Computed values

rVV10 gives ScCa₂Se₃ (#71) a formation energy of -1.86 eV/atom.

r2SCAN meta-GGA predicts that Cd₃HgSTe₃ (#38) has a formation energy of -0.48 eV/atom.